Calculated properties

Compound & System & Functional & Remark & TS energy relative to separated reactants [eV] & Activation energy from the adsorbed state [eV] & Inhibitor-induced shift in transition-state energy (inhibited minus uninhibited surface, each at its best site) [eV] & Reaction energy before product desorption, relative to the separated reactants [eV] & ΔE$_{rxn}$ (separated reactants → separated products) [eV] \\
\hline
non-crystalline SiO$_2$ with 4.1 surface OH groups per square nanometer & reaction Mo(CO)6 → Mo(CO)5* + CO at a full inhibitor layer of methanesulfonic acid (bound by MeSO3H + OH* → CH3SO3* + H2O; 3.4 per nm²), less one molecule per cell,, lateral cell area: 1.45 nm² & rev-vdW-DF2//r2SCAN+rVV10 & not checked against measurements; one patch of a glass that a learned potential made; the slab has a lower form & 0.73 & 1.52 & 0.21 & 0.70 & 0.91 \\